DFT results

Mg2HgZnTe4 (P3m1, No. 156) / PET-OMat-S (machine-learned potential) / formation energy: -0.58 eV atom⁻¹
AlGaPBi (Cc) / r2SCAN / formation energy: -0.26 eV atom⁻¹